Computed values

formula & symmetry & system & method & vacancy-mediated Na migration barrier (MLIP) [eV] & MLIP migration energy for three-dimensional vacancy-mediated Na diffusion [eV] \\
\hline
NH4Na2I3 & Cm & ion: Na, by: vacancy & the learned potential PET-MAD (on structures that it relaxed and DFT didn't) & 0.36 & 0.76 \\